Calculated properties

Al$_{2}$InBN$_{4}$ [P$\bar{4}$2m], uniaxial strain ε = +3.6% along [001]; PET-OMAD-S (machine-learned potential); volume 10.4 Å³ per atom
Bi$_{3}$Ni$_{2}$Fe$_{2}$Zr$_{4}$Sb [C2]; PBEsol (remark: without LO-TO splitting); highest zone-center phonon 258 cm⁻¹